First-principles data

Q: What does harmonic transition-state theory on rev-vdW-DF2 give for the reaction Ru(cyclo[CH2CHCHCHCHCH])(C6H6)* → Ru(C6H6)* + cyclo[CH2CHCHCHCHCH]* on Al/Ru-terminated RuAl(110) (remark: this method missed its lab check on barriers)?
A: The log10 of the reverse rate constant in s⁻¹ at 300 °C, per site at unit coverages is -0.4.

Task: estimate the HISS result for V<sub>In</sub>-N<sub>O</sub> in bixbyite indium sesquioxide (In site, CN = 6 (O), d<sub>avg</sub> = 2.19 Å, M = 1 μB (q = +1), 2 μB (q = 0), metastable at q = +1) (remark: one charge is never the lowest (negative U); such barriers missed their lab check, and real ones can be far lower).
Answer: ΔE<sub>b</sub> for electron capture, q = +1 (classical, from potential energy curves along the configuration coordinate) 0.03 eV and E<sub>b</sub> (Marcus), electron capture, q = +1 0.02 eV

Q: What does r2SCAN+rVV10 give for the etch step (*NH)2(*O)SiF + HF(g) + HF(g) → (*NH)(*O)SiF2 + *NH2 + HF(g) (HF breaking the Si-N back bond, with a second HF as the proton's relay) on amorphous Si2N2O with 1.7 NH2, 3.4 OH and 3.4 NH per nm² (at the Si that starts bonded to F at 1.59, O at 1.64, N at 1.69 and N at 1.71 Å, whose 1.71 Å bond breaks, 1.18 nm² cell) (remark: this method missed its lab check on barriers; a higher saddle may lie on the way; its edge-sharing tetrahedra may be unusually reactive; one patch of a glass that a learned potential made; one site of one small amorphous model; the saddle covers only a later part of the step; the saddle covers only part of the step; the surface is metastable, as it has a lower form)?
A: The barrier height relative to the separated reactants is -0.92 eV and the reverse activation energy relative to the adsorbed products is 0.83 eV.

Task: estimate the HSE06 result for Ga<sub>Si</sub>-C<sub>Si</sub> in 4H-silicon carbide (4H, charge state 0, S = 1/2, hexagonal and quasi-cubic Si sites, approximately Cs symmetry).
Answer: net unpaired spin on all carbon atoms combined 0.91 electrons, net unpaired spin on all gallium atoms combined 0.05 electrons and net unpaired spin on all silicon atoms combined 0.04 electrons

Task: estimate the harmonic transition-state theory on RPBE//rev-vdW-DF2 result for the reaction Ni(CH2CHCH2)(Cp)* → Ni(cyclo[CCHCHCHCH])(CH2CHCH2)* + H* on Si-terminated NiSi2(111) precovered with 7.8 Cl per nm² (1.15 nm² cell) (remark: the surface itself rearranges; the layer rearranges into a higher form than its reference, and a lower one may exist; a lower path may have been missed; may be too fast, as any rise to the separated fragments isn't counted).
Answer: log10 of the rate constant of the forward reaction in s⁻¹ at 200 °C -25.4, log10 of the rate constant of the forward reaction in s⁻¹ at 300 °C -19.0, log10 of the rate constant of the forward reaction in s⁻¹ at 400 °C -14.5 and decadic logarithm of the reactive sticking coefficient at 300 °C in the absence of blocking by the layer -36.3

Q: What does r2SCAN molecular dynamics give for one impact of a neutral 25 eV He atom on pristine W(100) (normal incidence, impact parameters 0.90 Å to top-layer W and 1.31 Å to W at depth 1.5 Å, slab at 0 K, depth measured from the topmost host atom, positive inward) (remark: one trajectory, not a mean)?
A: The depth of the incident particle at 12.7 fs is 0.01 Å, the depth of the incident particle at 15.1 fs is 0.29 Å, the depth of the incident particle at 40.7 fs is 1.00 Å, the depth of the incident particle at 47.9 fs is 2.34 Å, the depth of the incident particle at 96.4 fs is 5.27 Å and the depth of the incident particle at 191.6 fs is 5.30 Å.

Task: estimate the r2SCAN + T-matrix result for the point defect Ni<sub>In</sub> in zincblende indium(III) arsenide (F-43m) (neutral defect with 3 unpaired electrons) (remark: not checked against measurements; leaves out scattering by the defect's spin or reorientation; the change in the bonds probably reaches beyond the atoms calculated; the host's gap nearly or wholly closes in this functional).
Answer: minimum resonant phonon-scattering frequency, sharp or broad, from the phase shifts δ(ω) 2.0 THz

Task: estimate the HISS result for one H₂O impurity, intact or dissociated to a hydroxyl pair, in a-In-Zn-O (In:Zn = 1:3) (at a site beside a void where it rests at charge 0 as two hydroxyls, with O bonded to Zn at 2.00 Å, In at 2.14 Å, Zn at 2.15 Å, and O bonded to Zn at 1.94 Å, Zn at 2.02 Å, Zn at 2.10 Å) (remark: a learned potential made the glass; not checked against measurements, and a related check on crystals missed; one site in one model; includes a lasting rearrangement of the glass).
Answer: energy change on splitting the molecule into two hydroxyl groups -0.58 eV

Q: What does r2SCAN give for a single Y interstitial in amorphous SiOₓ, x = 1.5 (mean over the most stable site of each cell) (remark: not checked against measurements; the glass is a bond-switching model)?
A: The charge-state transition level (3+/+) referenced to the VBM is 0.24 eV and the charge-state transition level (+/0) referenced to the VBM is 2.09 eV.

Q: What does PBEsol on r2SCAN geometries give for an Y atom inserted into amorphous HfO<sub>2</sub> (E<sub>F</sub> at midgap) (remark: not checked against measurements; a learned potential made the glass)?
A: The most stable charge state is 3 e.

Task: estimate the r2SCAN result for an O atom (bonded to 1 In and 2 Ga; 3.64 Å from the defect) at interstitial H (charge -1; as a hydroxyl; nearest metals Ga at 2.3 Å, Zn at 2.6 Å, Ga at 2.6 Å, In at 2.8 Å and Zn at 2.9 Å) in amorphous In-Ga-Zn oxide (In:Ga:Zn = 1:4:1) (remark: not checked against measurements; a learned potential made the glass; metals trap two of the electrons, and in HSE06 such forms are almost never as stable as charge +1; includes a lasting rearrangement of the glass; without the cell's charged background, about 0.2 eV higher per unit of positive charge; with the core hole its sign may differ).
Answer: initial-state O 1s core-level shift (CLS) from the mean O binding energy in the defect-free film -0.19 eV and O 1s binding energy shift in the initial-state approximation, relative to the same atom without the defect -0.05 eV

Task: estimate the LAK on r2SCAN geometries result for a Ga atom (neighbours O at 1.78, 1.85, 1.86 and 1.88 Å; nearest metal Ga at 3.05 Å; 2.3 Å from the defect) at an O vacancy with two H 3.8 and 4.0 Å away (charge +1; as unbonded H and H on metal; the missing O was bonded to 3 Ga; the metals nearest to the vacant site are Ga at 1.7 Å, Ga at 2.1 Å, Ga at 2.5 Å, Ga at 3.0 Å and Ga at 3.4 Å) in amorphous GaZnO_x (Ga/Zn = 5/1) (remark: a learned potential made the glass; the isotropic part lacks core polarization; this form is never the stable one in HSE06).
Answer: a<sub>iso</sub> for ⁶⁹Ga -115 MHz, principal ⁶⁹Ga hyperfine coupling constant of smallest magnitude -110 MHz, principal value of A(⁶⁹Ga) with the second-largest magnitude -116 MHz and largest-magnitude ⁶⁹Ga A-tensor principal component -118 MHz

Q: What does PBEsol give for O at a vacancy of Pt near Pt on Al's site in platinum dialuminide (Fm-3m) (remark: not checked against measurements)?
A: The formation energy relative to that of interstitial O next to a vacancy of Al is -1.14 eV.

Q: What does HSE06-D3(BJ)//r2SCAN+rVV10 give for the reaction In* + 3 F* + 2 CH3CN(g) → In vacancy + InF3(CH3CN)2(g) at a top In atom (originally bonded to 6 F) on InF<sub>3</sub> (01-12) surface (1.17 nm² slab cell) (remark: not checked against measurements)?
A: The total reaction energy per atom removed is 3.14 eV.

Q: What does rev-vdW-DF2 give for a 5-layer stack of BN in Ab Bc Ca Ac Ca stacking (stacking order: bottom → top, anions: uppercase) (remark: not checked against measurements; this method probably binds layers somewhat too strongly)?
A: The interlayer E<sub>bind</sub> (per interface) is 21.23 meV/Å².

Q: What does G0W0@ωB97X-D3(BJ)//ωB97X-D3(BJ) give for gaseous AsHPh (name: hydrido(phenyl)arsenic) (remark: not checked against measurements)?
A: The IE of occupied level 1, numbered from the top with degenerate levels merged is 7.8 eV, the IE of occupied level 2, numbered from the top with degenerate levels merged is 9.5 eV, the IE of occupied level 3, numbered from the top with degenerate levels merged is 10.0 eV, the IE of occupied level 4, numbered from the top with degenerate levels merged is 10.1 eV, the IE of occupied level 5, numbered from the top with degenerate levels merged is 10.3 eV and the IE of occupied level 6, numbered from the top with degenerate levels merged is 11.8 eV.